Calculations on a neutral Ga-on-Al antisite in ordered Ga0.75Al0.25As (Cm) (periodic cell with 32 atoms) with PBE yield an average outward relaxation of the first-neighbor shell around the defect of 0.012 Å and a displacement d_max of the most displaced host atom of 0.015 Å.
With PBE, we obtain for a neutral O monovacancy in NaInOS (Pmm2) (periodic cell with 32 atoms) an average outward relaxation of the first-neighbor shell around the defect of 0.082 Å and a displacement d_max of the most displaced host atom of 0.324 Å.
With PBEsol, we obtain for a neutral N monovacancy (next to 2 Al, 3 In and 1 Sc) in scandium indium aluminum nitride Sc3In3AlN7 (Cm) (periodic cell with 28 atoms) an average outward relaxation of the first-neighbor shell around the defect of 0.032 Å and a displacement d_max of the most displaced host atom of 0.167 Å.
Calculations on a neutral In vacancy in InAlO3 (C2/m) (30-atom cell) with PBEsol yield an average outward relaxation of the first-neighbor shell around the defect of 0.206 Å and a displacement d_max of the most displaced host atom of 0.428 Å.
With PBE+D3(BJ), we obtain for a neutral S monovacancy (next to 2 Hf and 1 V) in hafnium vanadium sulfide HfVS4 (C2/m) (periodic cell with 36 atoms) an average outward relaxation of the first-neighbor shell around the defect of 0.324 Å and a displacement d_max of the most displaced host atom of 0.392 Å.
With PBE, we obtain for a neutral O monovacancy (site 4 of 6) in magnesium zinc oxide MgZn5O6 (P3m1) (periodic cell with 36 atoms) an average outward relaxation of the first-neighbor shell around the defect of -0.198 Å and a displacement d_max of the most displaced host atom of 0.278 Å.
With PBEsol, we obtain for a neutral Zr monovacancy (site 3 of 4) in Zr6CN5 (P2/m) (periodic cell with 24 atoms) an average outward relaxation of the first-neighbor shell around the defect of 0.080 Å and a displacement d_max of the most displaced host atom of 0.103 Å.
With PBEsol, we obtain for a neutral Zr monovacancy (site 1 of 2) in calcium zirconium tin carbide Ca3Zr3Sn2C2 (P-4m2) (periodic cell with 30 atoms) an average outward relaxation of the first-neighbor shell around the defect of 0.302 Å and a displacement d_max of the most displaced host atom of 0.390 Å.
Calculations on a neutral C monovacancy (6-fold site) in rhombohedral aluminum carbide (R-3m) ((0001)-oriented, in-plane biaxial strain of -1.5%, supercell size 28 atoms) with PBEsol yield an average outward relaxation of the first-neighbor shell around the defect of 0.007 Å and a displacement d_max of the most displaced host atom of 0.025 Å.
With rev-vdW-DF2, we obtain for a neutral Mo monovacancy in ordered W0.5Mo0.5STe (P-6m2) (periodic cell with 24 atoms) an average outward relaxation of the first-neighbor shell around the defect of -0.085 Å and a displacement d_max of the most displaced host atom of 0.087 Å.
With PBEsol, we obtain for a neutral O monovacancy (next to 3 Al) in ordered InGa0.5Al0.5O3 (P-6m2) (periodic cell with 30 atoms) an average outward relaxation of the first-neighbor shell around the defect of 0.025 Å and a displacement d_max of the most displaced host atom of 0.036 Å.
With r²SCAN, we obtain for a neutral Na vacancy in C15 NaPt2 (Fd-3m) (24-atom cell) an average outward relaxation of the first-neighbor shell around the defect of -0.025 Å and a displacement d_max of the most displaced host atom of 0.073 Å.
With PBE, we obtain for a neutral C monovacancy in tantalum vanadium carbide TaVC (P3m1) (periodic cell with 27 atoms) an average outward relaxation of the first-neighbor shell around the defect of 0.066 Å and a displacement d_max of the most displaced host atom of 0.104 Å.
With PBE, we obtain for a neutral P-on-In antisite (next to 1 P and 3 Sb) in ordered InP0.5Sb0.5 (P3m1) (periodic cell with 36 atoms) an average outward relaxation of the first-neighbor shell around the defect of -0.121 Å and a displacement d_max of the most displaced host atom of 0.153 Å.
With PBE+D3(BJ), we obtain for a neutral vanadium monovacancy (site 2 of 2) in ordered WVS2.5Te1.5 (Cm) (periodic cell with 24 atoms) an average outward relaxation of the first-neighbor shell around the defect of -0.076 Å and a displacement d_max of the most displaced host atom of 0.263 Å.
With r²SCAN, we obtain for a neutral Na-on-La antisite in sodium lanthanum zirconium oxide NaLaZr2O6 (Imm2) (periodic cell with 40 atoms) an average outward relaxation of the first-neighbor shell around the defect of 0.090 Å and a displacement d_max of the most displaced host atom of 0.273 Å.
With PBE+D3(BJ), we obtain for a neutral Te-on-Bi antisite in ordered BiSbSe1.5Te1.5 (P-1) (periodic cell with 30 atoms) an average outward relaxation of the first-neighbor shell around the defect of -0.022 Å and a displacement d_max of the most displaced host atom of 0.196 Å.
With PBEsol, we obtain for a neutral Ag vacancy (site 2 of 8) in AuAg2 (Cm) (36-atom cell) an average outward relaxation of the first-neighbor shell around the defect of -0.034 Å and a displacement d_max of the most displaced host atom of 0.063 Å.
Calculations on a neutral Ti-on-Zr antisite in ordered BaZr0.5Ti0.5O3 (Fm-3m) (periodic cell with 40 atoms) with r²SCAN yield an average outward relaxation of the first-neighbor shell around the defect of -0.075 Å and a displacement d_max of the most displaced host atom of 0.159 Å.
With rev-vdW-DF2, we obtain for a neutral S-on-Te antisite in TaWS3Te (P3m1) (periodic cell with 24 atoms) an average outward relaxation of the first-neighbor shell around the defect of -0.052 Å and a displacement d_max of the most displaced host atom of 0.058 Å.
Calculations on a neutral O monovacancy (next to 1 Al, 2 Ga and 1 Zn) in ordered ZnGa1.5Al0.5O4 (R-3m) (periodic cell with 28 atoms) with PBEsol yield an average outward relaxation of the first-neighbor shell around the defect of -0.086 Å and a displacement d_max of the most displaced host atom of 0.341 Å.
Calculations on a neutral Ag-on-Cu antisite (next to 2 Ag, 4 Al and 6 Pt) in Pt5AgCu3Al3 intermetallic (P2/m) (periodic cell with 24 atoms) with PBEsol yield an average outward relaxation of the first-neighbor shell around the defect of 0.045 Å and a displacement d_max of the most displaced host atom of 0.133 Å.
Calculations on a neutral monovacancy in alpha-chromium (periodic cell with 32 atoms) with r²SCAN yield an average outward relaxation of the first-neighbor shell around the defect of -0.022 Å and a displacement d_max of the most displaced host atom of 0.030 Å.
Calculations on a neutral Ni monovacancy in cubic nickel diarsenide (periodic cell with 24 atoms) with PBE yield an average outward relaxation of the first-neighbor shell around the defect of -0.033 Å and a displacement d_max of the most displaced host atom of 0.076 Å.
Calculations on a neutral N monovacancy (site 5 of 6) in gallium aluminum nitride Ga2AlN3 (P3m1) (periodic cell with 36 atoms) with PBE yield an average outward relaxation of the first-neighbor shell around the defect of -0.076 Å and a displacement d_max of the most displaced host atom of 0.089 Å.
Calculations on a neutral Te monovacancy (site 2 of 2) in ordered GaTe0.5Se0.5 (P3m1) (periodic cell with 32 atoms) with PBE+D3(BJ) yield an average outward relaxation of the first-neighbor shell around the defect of -0.296 Å and a displacement d_max of the most displaced host atom of 0.310 Å.
With r²SCAN, we obtain for a neutral N monovacancy (next to 4 Hf and 2 Ti) in ordered Hf0.5Ti0.5N (P4/mmm) (periodic cell with 32 atoms) an average outward relaxation of the first-neighbor shell around the defect of 0.007 Å and a displacement d_max of the most displaced host atom of 0.014 Å.
With PBE, we obtain for a neutral As monovacancy (site 1 of 6) in indium gallium arsenide In2GaAs3 (Cm) (periodic cell with 36 atoms) an average outward relaxation of the first-neighbor shell around the defect of -0.124 Å and a displacement d_max of the most displaced host atom of 0.592 Å.
With PBEsol, we obtain for a neutral Mn monovacancy in AuMn intermetallic (Pm-3m) (periodic cell with 32 atoms) an average outward relaxation of the first-neighbor shell around the defect of -0.109 Å and a displacement d_max of the most displaced host atom of 0.109 Å.
Calculations on a neutral C monovacancy (site 4 of 6) in NbSiC2 (P3m1) (periodic cell with 48 atoms) with PBEsol yield an average outward relaxation of the first-neighbor shell around the defect of -0.248 Å and a displacement d_max of the most displaced host atom of 0.285 Å.
Calculations on a neutral Se-on-S antisite in ordered HgS0.5Se0.5 (P-4m2) (periodic cell with 32 atoms) with r²SCAN yield an average outward relaxation of the first-neighbor shell around the defect of 0.089 Å and a displacement d_max of the most displaced host atom of 0.089 Å.
With r²SCAN, we obtain for a neutral Nb monovacancy (site 2 of 2) in ordered Ta0.25Nb0.75O2 (Cmmm) (periodic cell with 24 atoms) an average outward relaxation of the first-neighbor shell around the defect of 0.155 Å and a displacement d_max of the most displaced host atom of 0.301 Å.